{"formula": "a 5-atom Sn cluster on bare GaAs(110)", "case": "lowest form found, unreacted with the surface", "xc": "DFT-PBEsol", "remark": "the same calculation in r2SCAN+rVV10 missed its lab check; the flat form isn't level", "average adatom–adatom binding energy per atom of the cluster, isolated-adatom reference (positive = attractive) [eV]": 0.40, "detachment energy of one atom to an isolated adatom [eV]": 0.69, "fragmentation energy, N → 3 + 2 atoms, both fragments adsorbed [eV]": 0.99}